{"compound": "CdGa4P4Se", "space_group": "R3m", "method": "HISS+SOC", "calculated direct band gap [eV]": 2.443}
{"compound": "PtCo₃GeSi₃", "space_group": "R3, no. 146", "method": "r²SCAN", "remark": "without LO-TO splitting", "top zone-centre optical mode [cm⁻¹]": 388}